- α-AlF3(01-12) at its sixfold site, ligand transfer F* + SiCl4 → Cl* + SiFCl3, which hands Cl to a top Al atom (originally bonded to 6 F; already with 1 Cl in place of as many F), 1.92 nm² cell: transition-state theory on rev-vdW-DF2//r²SCAN+rVV10 (remark: r2SCAN+rVV10 missed its lab check on barriers; the products lie above the transition state) log10 of the rate of crossing the barrier in s⁻¹ (from the gas at 1 Torr, per free site, 150 °C) -15.3, log10 of the rate of crossing the barrier in s⁻¹ (from the gas at 1 Torr, per free site, 250 °C) -12.3, log10 of the rate of crossing the barrier in s⁻¹ (from the gas at 1 Torr, per free site, 350 °C) -10.2, log10 of the rate constant of crossing the barrier in s⁻¹ (from the adsorbed state, 150 °C) -8.9, log10 of the rate constant of crossing the barrier in s⁻¹ (from the adsorbed state, 250 °C) -4.9, log10 of the rate constant of crossing the barrier in s⁻¹ (from the adsorbed state, 350 °C) -2.2